With MS-PBEl, we obtain for As1 Ir1 La1 P1 Ru1 (#21) a density of states N(E) averaged over approximately E<sub>F</sub> ± 0.2 eV of 0.412 states/eV per atom.
With MVS, we obtain for intermetallic Ir<sub>2</sub>VAl (#225) (cell parameters taken from Mn<sub>2</sub>VAl) a density of states N(E) averaged over approximately E<sub>F</sub> ± 0.2 eV of 0.847 states/eV per atom, an average electron speed at the Fermi level of 2.021 10⁵ m/s, a spin polarisation of the electronic states near the Fermi level of 95.98 % and a maximum spin magnetic moment on a single atom of 1.367 μB.
Calculations on intermetallic NbWPtCu (#25) (P = 16 GPa) with optB88-vdW yield a density of states N(E) averaged over approximately E<sub>F</sub> ± 0.2 eV of 0.665 states/eV per atom and an average electron speed at the Fermi level of 4.068 10⁵ m/s.
With LDA, we obtain for the scandium titanium bismuth antimonide Sc<sub>2</sub>Ti<sub>2</sub>BiSb (#107) a density of states N(E) averaged over approximately E<sub>F</sub> ± 0.2 eV of 1.110 states/eV per atom.
Calculations on the aluminum gold phosphide AlAu<sub>5</sub>P (#123) with PBEsol yield a density of states N(E) averaged over approximately E<sub>F</sub> ± 0.2 eV of 0.342 states/eV per atom.
With PBEsol, we obtain for the vanadium chromium carbide V<sub>2</sub>Cr<sub>2</sub>C<sub>3</sub> (#12) (under biaxial strain of +0.5% in the (001) plane) a density of states N(E) averaged over approximately E<sub>F</sub> ± 0.2 eV of 0.650 states/eV per atom, a strain energy E<sub>s</sub> of 0.624 meV/atom and an average in-plane stress (tensile positive) of 2.527 GPa.
Calculations on C1 Si7 (#115) with PBEsol yield a density of states N(E) averaged over approximately E<sub>F</sub> ± 0.2 eV of 0.058 states/eV per atom.
Calculations on intermetallic ScIrAl (#189) with HISS yield a density of states N(E) averaged over approximately E<sub>F</sub> ± 0.2 eV of 0.445 states/eV per atom.